DFT results

At the PBEsol on HSE06 geometries level, an O vacancy (charge 0; 3.1 Å into the amorphous Al2O3 from the interface; nearest its centre are Al at 1.4 Å, Al at 1.6 Å and O at 2.4 Å) in a stack of amorphous ZrO2 on amorphous Al2O3 (remark: atoms' shifts narrowly missed their lab check; one small model of the interface; includes a wider rearrangement of the stack) shows a defect-induced initial-state Al 2p core-level shift for one atom 3.1 Å from the defect center of 0.05 eV, a defect-induced initial-state O 1s core-level shift for one atom 3.3 Å from the defect center of -0.09 eV, a defect-induced initial-state Al 2p core-level shift for one atom 3.4 Å from the defect center of 0.04 eV and a defect-induced initial-state O 1s core-level shift for one atom 3.4 Å from the defect center of 0.07 eV.